| formula | symmetry | system | functional | remark | result |
|---|---|---|---|---|---|
| cubic BaCaZnCd | F4̄3m | constrained to the BaCaZnIn lattice | r²SCAN+rVV10 | - | density of states within about 0.2 eV of the Fermi level 0.788 states/eV per atom; mean Fermi velocity 4.329 10⁵ m/s |
| orthorhombic Pt₅Ag | Cmmm | constrained to the Pt₅Cu lattice | r²SCAN+SOC | - | density of states within about 0.2 eV of the Fermi level 0.993 states/eV per atom |
| tetragonal Ti₃VC₂N₂ | P4mm | - | SCAN | - | density of states within about 0.2 eV of the Fermi level 0.347 states/eV per atom |
| CaAgAl4 | F-43m | - | DFT (r2SCAN) | doubtful | density of states within about 0.2 eV of the Fermi level 0.656 states/eV per atom |
| monoclinic PtTe₅ | P2/m | sheared by +3.38% between the [010] and [100] axes | WC | - | density of states within about 0.2 eV of the Fermi level 0.278 states/eV per atom |
| orthorhombic Sc₄AsP₂Te | Cmmm | - | HISS | - | density of states within about 0.2 eV of the Fermi level 0.216 states/eV per atom |
| orthorhombic NbSi₂ | Cmcm | +2.4% (001) biaxial strain | hybrid DFT (HSE06) | - | density of states within about 0.2 eV of the Fermi level 0.324 states/eV per atom; energy relative to the unstrained cell 15.32 meV/atom; mean in-plane stress, positive in tension 6.436 GPa |
| rhombohedral NaIrF₆ | R3̄ | - | DFT (r2SCAN) | - | density of states within about 0.2 eV of the Fermi level 0.681 states/eV per atom; spin polarisation near the Fermi level -100 %; largest spin moment on one atom 1.050 μB |
| BaSrNi4 | Immm | - | HISS | - | density of states within about 0.2 eV of the Fermi level 0.299 states/eV per atom |
| tetragonal HfV₂In₄ | I4/mmm | - | MS-PBEl | - | density of states within about 0.2 eV of the Fermi level 0.496 states/eV per atom |
| Mg2Sc2Ag3 | R-3m | - | HSE12 | - | density of states within about 0.2 eV of the Fermi level 0.397 states/eV per atom |
| cubic MgScNi₄ | F4̄3m | - | DFT (PBEsol) | - | density of states within about 0.2 eV of the Fermi level 0.825 states/eV per atom; shear modulus (Hill average) 75.93 GPa; Young's modulus (Hill average) 195.3 GPa; elastic constant C11 232.0 GPa; elastic constant C12 112.5 GPa; elastic constant C44 89.13 GPa |
| hexagonal HfTaB₄ | P6/mmm | constrained to the HfZrB₄ lattice | WC | - | density of states within about 0.2 eV of the Fermi level 0.244 states/eV per atom |
| trigonal HfSnS₂Te₂ | P3m1 | - | r²SCAN+D3(BJ) | - | density of states within about 0.2 eV of the Fermi level 0.182 states/eV per atom |
| tetragonal YPd₆Sb | P4/mmm | - | r²SCAN+SOC | - | density of states within about 0.2 eV of the Fermi level 0.419 states/eV per atom |
| MgNdPtGe2 | I-4m2 | - | hybrid DFT (HSE06) | - | density of states within about 0.2 eV of the Fermi level 0.183 states/eV per atom; spin polarisation near the Fermi level -7.45 %; largest spin moment on one atom 3.046 μB |
| trigonal Sn₂GeC₅ | P3m1 | - | hybrid DFT (HSE06) | - | density of states within about 0.2 eV of the Fermi level 0.019 states/eV per atom |
| monoclinic YZn₂Si₂ | C2/m | - | vdW-DF3-opt2 | - | density of states within about 0.2 eV of the Fermi level 0.330 states/eV per atom |
| cubic IrPdCuGa | F4̄3m | +2% equibiaxial strain in (001), other strain components zero | rev-vdW-DF2 | - | density of states within about 0.2 eV of the Fermi level 0.360 states/eV per atom; mean Fermi velocity 5.549 10⁵ m/s; energy relative to the unstrained cell 13.76 meV/atom; mean in-plane stress, positive in tension 7.482 GPa |
| hexagonal SrCu₃Zn₂ | P6/mmm | constrained to the SrRh₃Zn₂ lattice | DFT (r2SCAN) | - | density of states within about 0.2 eV of the Fermi level 0.330 states/eV per atom; Drude plasma energy (mean over directions) 6.623 eV; Drude plasma energy (in the basal plane) 5.426 eV; Drude plasma energy (along c) 8.528 eV; resistivity times mean free path, ρλ (mean over directions) 11.25 10⁻¹⁶ Ω m²; resistivity times mean free path, ρλ (in the basal plane) 15.52 10⁻¹⁶ Ω m² |
| rhombohedral Ru₂Pt | R32 | - | vdW-DF-C09 | - | density of states within about 0.2 eV of the Fermi level 1.129 states/eV per atom |
| hexagonal ZrNiAl | P6₃/mmc | - | rev-vdW-DF2 | - | density of states within about 0.2 eV of the Fermi level 0.541 states/eV per atom |
| hexagonal WSnS₂Se₂ | P6̄m2 | - | rVV10 | - | density of states within about 0.2 eV of the Fermi level 0.338 states/eV per atom; shear modulus (Hill average) 11.98 GPa; Young's modulus (Hill average) 32.88 GPa; elastic constant C11 105.1 GPa; elastic constant C12 48.86 GPa; elastic constant C13 17.23 GPa |
| cubic Zn₂Y | Fd3̄m | - | MS2 | - | density of states within about 0.2 eV of the Fermi level 0.661 states/eV per atom |